Simulation summary

According to GGA-PBEsol, WNa3N3 in Cc (+0.5% biaxial strain parallel to (010)) has an electron effective mass of 0.80 m₀.
According to GGA-PBE, a sheet of SnZrF6 has a lattice parameter along the a axis of 6.707 Å, a b lattice parameter of 7.146 Å, an average nearest-neighbor distance of 2.083 Å, a vertical height h between the lowest and highest atoms of 4.434 Å, a minimum first-shell distance around Zr of 2.052 Å and a maximum distance from Zr to its first-shell neighbors of 2.240 Å.